{"formula": "Zn9Be2Mn2As2Te10", "sg": "P3m1", "xc": "r2SCAN+rVV10", "modulus of rigidity [GPa]": 26, "Young's modulus (Y) [GPa]": 67}
{"formula": "BaLaFeMoO6", "sg": "P21/m", "xc": "r2SCAN+U", "modulus of rigidity [GPa]": 52, "Young's modulus (Y) [GPa]": 142}
{"formula": "SiNI", "sg": "Pca21", "xc": "DFT-r2SCAN", "modulus of rigidity [GPa]": 26, "Young's modulus (Y) [GPa]": 64}
{"formula": "IrV2O6", "sg": "P42/mnm", "xc": "DFT-r2SCAN", "modulus of rigidity [GPa]": 99, "Young's modulus (Y) [GPa]": 264}
{"formula": "VPd5", "sg": "C2/m", "xc": "DFT-r2SCAN", "modulus of rigidity [GPa]": 66, "Young's modulus (Y) [GPa]": 177}
{"formula": "GaSnO3", "sg": "R-3", "xc": "DFT-r2SCAN", "modulus of rigidity [GPa]": 86, "Young's modulus (Y) [GPa]": 222}
{"formula": "MgFe2Ni3Sb3", "sg": "P63mc", "xc": "DFT-r2SCAN", "modulus of rigidity [GPa]": 28, "Young's modulus (Y) [GPa]": 75}
{"formula": "Li2LaCu3Ru2O12", "sg": "Pn-3", "xc": "r2SCAN+U", "modulus of rigidity [GPa]": 76, "Young's modulus (Y) [GPa]": 191}
{"formula": "Cu2MgSiTeSe3", "sg": "Cm", "xc": "DFT-r2SCAN", "modulus of rigidity [GPa]": 25, "Young's modulus (Y) [GPa]": 66}
{"formula": "Mo3C2H", "sg": "P63/mmc", "xc": "DFT-r2SCAN", "modulus of rigidity [GPa]": 217, "Young's modulus (Y) [GPa]": 533}
{"formula": "TiMnRu2", "sg": "Fm-3m", "xc": "DFT-r2SCAN", "modulus of rigidity [GPa]": 105, "Young's modulus (Y) [GPa]": 271}
{"formula": "CaCdO2", "sg": "R-3m", "xc": "r2SCAN+rVV10", "modulus of rigidity [GPa]": 62, "Young's modulus (Y) [GPa]": 162}
{"formula": "Fe6In7GaO21", "sg": "P21/m", "xc": "r2SCAN+U", "modulus of rigidity [GPa]": 76, "Young's modulus (Y) [GPa]": 201}
{"formula": "Y2Zr5O10N2", "sg": "P-1", "xc": "DFT-r2SCAN", "modulus of rigidity [GPa]": 87, "Young's modulus (Y) [GPa]": 226}
{"formula": "Li4Ni2Fe3CrO10", "sg": "P-1", "xc": "r2SCAN+U", "modulus of rigidity [GPa]": 97, "Young's modulus (Y) [GPa]": 240}
{"formula": "Th2BeSi", "sg": "R3m", "xc": "DFT-r2SCAN", "modulus of rigidity [GPa]": 36, "Young's modulus (Y) [GPa]": 91}